{"compound": "Zn2SbBF4", "space_group": "P212121", "method": "HSE", "theoretical E_gap [eV]": 3.46}
{"compound": "calcium lead bromide CaPb2Br6", "space_group": "#189", "method": "r2SCAN+rVV10", "formation energy [eV atom⁻¹]": -1.44}
{"compound": "gold gallium sulfide AuGaS3", "space_group": "#51", "method": "derived from a calculation of effective masses (r2SCAN on HSE06+D3's structure, without spin-orbit coupling)", "r2SCAN hole effective mass along the lightest in-plane direction [m0]": 0.51, "ratio of maximum to minimum in-plane hole effective mass calculated with r2SCAN": 9.5}
{"compound": "TlSbI4", "space_group": "#4", "method": "HSE06+D3", "formation energy [eV atom⁻¹]": -0.38}
{"compound": "sodium tantalum selenide Na3TaSe4", "space_group": "#217", "method": "r2SCAN, of the electrons alone, at long wavelengths", "real part of the refractive index": 2.259, "Δn": 0.000}
{"compound": "Ag2Sr3O4Cl2", "space_group": "#139", "method": "r2SCAN, from the optical spectrum", "ω_p,intra [eV]": 3.28}
{"compound": "scandium aluminum fluoride ScAlF6", "space_group": "#148", "method": "r²SCAN", "formation energy [eV atom⁻¹]": -4.07}
{"compound": "AcTe2S", "space_group": "#63", "method": "r2SCAN+rVV10", "lowest plasma energy ħω_p over all polarisations [eV]": 0.19, "solar absorptivity of a planar surface [%]": 37, "plasmonic quality factor −ε_1/ε_2 at 633 nm": 1.61, "reflectance R at λ = 633 nm [%]": 65}
{"compound": "gallium selenide GaSe", "space_group": "#10", "method": "r2SCAN+rVV10", "hole effective mass in the heaviest direction [m0]": 2.03, "VB1–VB2 splitting at the VBM [eV]": 0.96, "minimum energy separation to the next conduction band for states near the CBM [eV]": 0.54, "closest approach in energy of the top valence band to the next lower band around the VBM [eV]": 0.23, "average in-plane m_h* [m0]": 1.29, "experiment": "GaSe (phase not stated): hole mass 0.5 m_e (density-of-states, approximate value, p-type, Hall constant)"}
{"compound": "intermetallic CaInAl", "space_group": "#186", "method": "r2SCAN, from the optical spectrum", "ω_p,intra [eV]": 2.21}
{"compound": "Li2TiS3", "space_group": "C2/c", "method": "HSE", "theoretical E_gap [eV]": 1.14}
{"compound": "NaCl-type ThSe", "method": "r2SCAN+rVV10", "ρ [g/cm^3]": 9.95, "E_coh per atom [eV atom⁻¹]": 6.27, "DOS(E_F) [per eV per atom]": 0.71, "experiment": "density 10.18 g/cm³ (NaCl type, X-ray density, X-ray diffraction)"}
{"compound": "LiCuF4", "space_group": "I4/mcm", "method": "r2SCAN+rVV10", "ρ [g/cm^3]": 3.97, "decomposition energy ΔE_d (compound minus competing phases) [meV per atom]": 93, "E_coh per atom [eV atom⁻¹]": 3.68}
{"compound": "rubidium lithium zirconium telluride Rb2Li2ZrTe4", "space_group": "#12", "method": "r²SCAN", "volume per atom [Å3/atom]": 31.9}
{"compound": "HgSc2S4", "space_group": "Fd-3m", "system": "temperature: 300", "method": "PET-OMAD, anharmonic (SCPH), on a structure that the potential relaxed and DFT didn't", "lowest static phonon frequency in the supercell at 300 K (SCPH, machine-learned potential) [cm⁻¹]": 37, "lowest cell-doubling ω_static (SCPH, 300 K, MLIP) [cm⁻¹]": 37, "static frequency of the lowest Γ-point optical phonon, if polar, at 300 K from SCPH with a machine-learned potential [cm⁻¹]": 56, "anharmonicity measure σ^A at 300 K (SCPH, MLIP)": 0.31, "vibrational free energy at 300 K from SCPH with a machine-learned potential [meV per atom]": -11.8, "dynamical stabilization temperature (SCPH, machine-learned potential) [K]": 0.0}
{"compound": "rubidium mercury telluride Rb6HgTe4", "space_group": "#186", "method": "HSE", "theoretical min. direct gap [eV]": 1.95, "theoretical E_gap with SO coupling [eV]": 1.77}